Simulation summary

Calculations on Li₂MgGeO₄ in P2₁/c with r²SCAN+U, scaled to measurement yield a r²SCAN+U emission energy E_em of Mn²⁺ of 2.36 eV. With r²SCAN+U, scaled to measurement, we obtain for Sr₂ZnF₆ in Ccce a r²SCAN+U emission energy E_em of Mn²⁺ of 2.21 eV.